DFT results

| Crystal | Symmetry | Functional | Formation energy per atom [eV per atom] |
|---|---|---|---|
| hexagonal Zr5Sn4 | P63/mcm | r2SCAN+rVV10 | -0.69 |